First-principles data

Compound; Case; Theory; Result
TS2 (Zr(OH)3-OZr(OH)3 + H3PO4, Zr–O cleavage, ZrO2 cluster model, aq.); "3 further explicit waters, etchant at 1 mol/L, a path on which the metal first binds the new group; at this point: Zr-O forms"; B3LYP-D4/C-PCM; "Zr–O distance to the leaving group 2.000 Å; imaginary frequency (absolute value) 445 1/cm; forming Zr–O bond distance 2.893 Å; angle between the forming bond and the leaving-group bond 80 °"
first transition state in the aqueous cleavage of the Zr-O bond of Zr(OH)3-OSi(OH)3 (a cluster model of a silicate of Zr) by HF; "3 further explicit waters, etchant at 1 mol/L, a path on which the metal first binds the new group; at this point: Zr-F forms"; B3LYP-D4/C-PCM; "Zr–O distance to the leaving group 2.041 Å; imaginary frequency (absolute value) 90 1/cm; forming Zr–F bond distance 2.859 Å; angle between the forming bond and the leaving-group bond 75 °"
gaseous Zr(OMe)⁺; triplet, cation of: methoxozirconium; ωB97X-D3(BJ); Zr–O interatomic distance 1.816 Å
the intermediate in the aqueous cleavage of the Zr-O bond of Zr(OH)3-OZr(OH)3 (a cluster model of ZrO2) by HBr; "3 further explicit waters, etchant at 1 mol/L, its parts already together, a path on which the metal first binds the new group; at this point: with the bond whole and a new group other than water on the metal"; B3LYP-D4/C-PCM; "Zr–O distance to the leaving group 2.166 Å; new Zr–Br bond length 2.817 Å; angle of the new bond relative to the bond to the leaving group 79 °"